Calculated properties

Formula; Space group; Case; Method; Remark; Result
AlH2* → AlH* + H* on Al/Cu-terminated θ-CuAl2(101); -; -; r²SCAN+rVV10//rev-vdW-DF2; the same calculation in rev-vdW-DF2 missed its lab check; activation energy from the adsorbed reactant 0.19 eV
otherwise clean (2×1)-Si(001) with a lone C atom right below the active site; -; "reaction BH2* → BH* + H* (decomposition of an adsorbed fragment; the group's H moves to a surface Si atom that is three or more bonds from its site, and its B atom bonds to a surface Si atom that is two bonds from its site) at the two atoms of one dimer (Si-BH2 and Si-H), 2.36 nm² cell"; r²SCAN+rVV10; "this method missed its lab check on barriers; a further reaction gives a lower product; may be too high, as neighbouring dimers tilt alike at a saddle; the surface rearranged as it relaxed"; reverse reaction barrier 1.11 eV
gaseous Cu(nacnac)(N2); -; name: (N,N'-dimethyl-2,4-pentanediiminato)(dinitrogen)copper; binary-encounter-Bethe (BEB) theory on G0W0 levels//ωB97X-D3(BJ); not checked against measurements; "total EI cross section (50 eV) 28.5 Å²; total EI cross section (70 eV) 30.7 Å²; total EI cross section (100 eV) 30.6 Å²; total EI cross section (200 eV) 25.5 Å²; total EI cross section (500 eV) 15.8 Å²; total EI cross section (1000 eV) 9.87 Å²"
ferroelectric o-phase (Pca21) Hf0.5Zr0.5O2 (001) layer between two grounded Ta-terminated TaN (111) contacts; -; 8 cation planes thick, ordered alloy, rock-salt TaN strained to fit the film, abrupt single-domain model, polarization counted from cubic fluorite, with 1/2 F added for each outermost cation at its top interface; PBEsol on r²SCAN+rVV10 geometries; "not checked against measurements; an electrode reconstructed; such voltages were far off in lab checks, mostly with the wrong sign"; built-in bias from the top-minus-bottom electron barrier difference at zero electric displacement -0.25 V
Si0.5Ge0.5(100)-(2×1), with one Cl on each dimer atom; -; "etch step (*Si)GeCl3 + *Ge-Cl → *Si + *Ge + GeCl4(g) (GeCl4 leaving, with a neighbour's Cl; once the site has reacted with 2 Cl2), at the Ge that starts bonded to Cl at 2.18, Cl at 2.18, Cl at 2.19, Cl at 2.78 and Si at 2.53 Å, whose 2.53 Å bond breaks, 1.22 nm² cell"; RPBE//r²SCAN+rVV10; "not checked against measurements; includes the strain of a crowded layer; may include the relief of strain in an etched pit; one random arrangement of the alloy"; energy change to the adsorbed products prior to desorption -2.41 eV
thermal Ru ALD on Ru(10-11) using (ethylbenzene)(1,3-butadiene)Ru(0) and N2H4; -; doses: 10 Pa for 2 s then 100 Pa for 10 s, with 5 s purges, PhEt: ethylbenzene; a mean-field microkinetic model on rev-vdW-DF2 (worse than guessing on published processes); "this model missed its lab check; the precursor already loosens a ligand as it lands; the model has no sink for the precursor's carbon, so any that stays limits growth; rests on which adsorbates are assumed to crowd each other; the precursor may go on decomposing, so the real window may end far lower; the film may be impure; by-products leave only because the model's crowding weakens their binding; near this end, the cycles swing, perhaps falsely, and their mean is taken"; ALD window start temperature (temperature scan 50 to 400 °C) 375 °C
gas-phase dissociation Hf(NMe2)3(SMe)⁻ → Hf(NMe2)3⁻ + SMe; -; -; ωB97M-V//ωB97X-D3(BJ); "not checked against measurements; the ion is at best metastable"; 0 K dissociation energy 3.64 eV
Ga2O3 in the amorphous state; -; O atom (bonded to 4 Ga at 1.88 to 2.25 Å), defect-free, quenched sample 6; LAK on r²SCAN geometries; "such values missed their lab check; a learned potential made the glass"; electric quadrupole coupling constant C_Q of the O-17 nucleus 3.29 MHz
an extra Ti atom in amorphous Si2N2O; -; charge +3, Fermi level at mid-gap, mean over cells' lowest sites; HSE06 on r²SCAN geometries; "not checked against measurements; a learned potential made the glass; the guest binds to a flaw of the glass in some cells"; solution energy referenced to the isolated Ti atom -2.15 eV
amorphous indium gallium oxide with an atomic In:Ga ratio of 2:1; -; "O atom (bonded to 2 In and 1 Ga; 3.13 Å from the defect) at an O vacancy (charge +2; the missing O was bonded to 2 In and 2 Ga; nearest metals In at 2.1 Å, Ga at 2.2 Å, In at 2.2 Å, Ga at 2.5 Å and Ga at 3.7 Å)"; r²SCAN; "not checked against measurements; a learned potential made the glass; without the cell's charged background, about 0.2 eV higher per unit of positive charge; with the core hole its sign may differ"; "ΔE_B(O 1s, initial state) with respect to the pristine-film O average -0.40 eV; change in the atom's initial-state O 1s binding energy on introducing the defect 0.27 eV"
a 6-atom Al cluster on monolayer MoSe2; -; lowest form found, unreacted with the surface; GGA-PBEsol; the same calculation in r2SCAN+rVV10 missed its lab check; "cluster binding energy per atom vs. separated adatoms on the surface (positive = bound) 0.98 eV; E_(N−1) + E_1 − E_N (adsorbed clusters and isolated adatom) 1.96 eV; E/atom above the bulk metal 1.28 eV; average binding energy per atom of the supported cluster, free-atom reference (positive = bound) 2.52 eV; binding energy relative to separate adsorbed clusters of 4 and 2 atoms (positive if bound) 2.54 eV; binding energy relative to separate adsorbed clusters of 3 and 3 atoms (positive if bound) 3.44 eV"
clean β-Si3N4(0001) surface; -; "C atom (in CF2; bonded to 2 F, and to N of the surface) of reacted CF4 (split into CF2 (on N) and 2 × F (on Si)), coverage 0.67 per nm²"; PBEsol ΔSCF on r²SCAN+rVV10 geometries; "its lab check passed, but had no case like this; the surface is metastable, as it has a lower form; other products may be lower; less sure, as electrons probably drifted into a level that the hole pulls down"; BE(C 1s) relative to E_vac of the surface prior to adsorption (single-line experimental calibration) 296.09 eV
added chlorine atom in amorphous Ru37Ta37N26; -; in one cell, at the highest saddle of the easiest endless path, with nearby atoms Ru 2.25, Ru 2.26, Ru 2.33, Ru 2.37, Ru 2.44, Ta 2.47 Å away, without zero-point energy; r²SCAN; "not checked against measurements; an unconverged hop may be higher; for H in metallic glasses such barriers are mostly above the measured ones; a learned potential made the glass"; energy barrier to permeation per permeating atom measured from gas-phase Cl2 3.54 eV
Nb2N (niobium subnitride); P-31m, #162; Cl trapped at a vacancy of N, the lowest of the inequivalent N sites, Cl next to 6 Nb; PBEsol on rescaled r²SCAN geometries; "not checked against measurements; the lowest interstitial has a host atom off its site, which may take a high barrier to reach; in the undisturbed crystal it would dissolve less, bind to vacancies more strongly and perhaps move faster"; "binding energy E_b between the vacancy and the Cl interstitial (zero-point vibrations omitted, positive if binding is favourable) 2.21 eV; zero-point-corrected vacancy binding energy E_bind of interstitial Cl (ZPE from r2SCAN, positive when binding is favorable) 2.21 eV"
oxidative addition CoH(PF3)3(g) + H2(g) → CoH3(PF3)3(g); -; -; transition-state theory with Eckart tunneling on PBE0-D3(BJ)//ωB97X-D3(BJ); "the same calculation in ωB97M-V missed its lab check on rates; in ωB97M-V at 300 °C it's limited by collisions, so only an upper bound; overstated, as the saddle lies below the reactants; may be far slower at low pressure"; "log10 of the high-pressure-limit rate constant (cm³ molecule⁻¹ s⁻¹) at 100 °C -8.8; log10 of the high-pressure-limit rate constant (cm³ molecule⁻¹ s⁻¹) at 200 °C -8.8; log10 of the high-pressure-limit rate constant (cm³ molecule⁻¹ s⁻¹) at 300 °C -8.7; log10 of the high-pressure-limit rate constant (cm³ molecule⁻¹ s⁻¹) at 400 °C -8.7"
perovskite BaTiO3 supercell of 8 formula units with 1 Ti replaced by Mg and another 1 by W; -; lowest arrangement found, stress-free, space group Cm; r²SCAN+rVV10; not checked against measurements; "average bond length at the Mg sites 2.119 Å; shortest Mg bond length 2.103 Å; effective coordination number of Mg 6; largest Mg displacement magnitude u_max from ideal positions 0.03 Å; largest O displacement magnitude u_max from ideal positions 0.15 Å"